Within r2SCAN+rVV10, an O atom (bonded to Mo, and to 3 Mo of the surface) of intact adsorbed MoO2Cl2 on Mo(110), with half a layer of O in threefold hollows (2×1) (coverage 0.89 per nm²) (remark: partly dissociated, with a bond stretched by over 18%) is found to have a bond length O-Mo of 2.07 Å, a shortest bond length O-Mo (to the surface) of 2.04 Å, a longest bond length O-Mo (to the surface) of 2.20 Å and a height above the adsorbate-free surface's top heavy atom of 0.2 Å.